Calculated properties

| Crystal | Symmetry | Method | K_0 [GPa] | experiment |
|---|---|---|---|---|
| tetragonal Sc5Ni2Sb | No. 140 | r²SCAN | 80 | - |
| monoclinic PbPdBr6 | No. 15 | r²SCAN | 15 | - |
| tetragonal CuMg2AlSe4 | No. 121 | r2SCAN+rVV10 | 60 | - |
| monoclinic VP2O7 | No. 4 | r2SCAN+U | 71 | - |
| monoclinic ZrVO4 | No. 15 | r²SCAN | 233 | - |
| spinel manganese dioxide | - | r2SCAN+U | 112 | MnO2 (phase not stated): bulk modulus 340 GPa (polycrystal, adiabatic, Birch-Murnaghan fit, initial density 4.31 g/cm3, shock-wave Hugoniot) |
| monoclinic Li4V7O12 | No. 12 | r2SCAN+U | 129 | - |
| orthorhombic ZrCr2 | No. 63 | r²SCAN | 81 | ZrCr2 (C15, Fd-3m): bulk modulus 162 GPa |
| As5Se8 | F-43m | r2SCAN+rVV10 | 38 | - |
| Zr2GaC | P63/mmc | r²SCAN | 137 | - |
| Hf3Co2In3 | P-62m | r²SCAN | 123 | - |
| triclinic Ca4MgAl2Si3O14 | No. 1 | r²SCAN | 100 | - |